crystal & space group & case & functional & result \\
\hline
tetragonal B2RaS4 & I4 & temperature: 300 & Boltzmann equation in r2SCAN+rVV10 & mean lattice thermal conductivity at 300 K by the Boltzmann equation in r2SCAN 6.50 W/(m K) \\
trigonal ordered Sr0.5Ca0.5Al2As2 & P-3m1 & temperature: 300, grain: 50 & Boltzmann equation in r2SCAN+rVV10 & mean lattice thermal conductivity at 300 K by the Boltzmann equation in r2SCAN 10.63 W/(m K); lattice thermal conductivity in its worst direction at 300 K by the Boltzmann equation in r2SCAN 7.20 W/(m K); ratio of the best direction's lattice thermal conductivity to the worst's at 300 K by the Boltzmann equation in r2SCAN 1.71; mean width of the phonons, as a share of their frequency, at 300 K by the Boltzmann equation in r2SCAN 0.7 %; share of the lattice thermal conductivity that is tunnelling between modes at 300 K by the Boltzmann equation in r2SCAN 1 %; lattice thermal conductivity in r2SCAN with dispersion forces at 300 K in grains of 50 nm 5.2 W/(m K) \\
triclinic F2NbS2 & P-1 & temperature: 300 & Boltzmann equation in r2SCAN+rVV10 & mean lattice thermal conductivity at 300 K by the Boltzmann equation in r2SCAN 13.49 W/(m K); lattice thermal conductivity in its worst direction at 300 K by the Boltzmann equation in r2SCAN 1.95 W/(m K); ratio of the best direction's lattice thermal conductivity to the worst's at 300 K by the Boltzmann equation in r2SCAN 12.03; mean width of the phonons, as a share of their frequency, at 300 K by the Boltzmann equation in r2SCAN 1.1 %; share of the lattice thermal conductivity that is tunnelling between modes at 300 K by the Boltzmann equation in r2SCAN 1 % \\
ErSI & Pmmn & temperature: 300 & Boltzmann equation in r2SCAN+rVV10 & mean lattice thermal conductivity at 300 K by the Boltzmann equation in r2SCAN 2.61 W/(m K); lattice thermal conductivity in its worst direction at 300 K by the Boltzmann equation in r2SCAN 0.49 W/(m K); ratio of the lattice thermal conductivity in r2SCAN with dispersion forces at 300 K in the best direction to that in the worst 8.3; mean width of the phonons, as a share of their frequency, in r2SCAN with dispersion forces at 300 K 1.6 %; share of the lattice thermal conductivity that is tunnelling between modes at 300 K by the Boltzmann equation in r2SCAN 2 % \\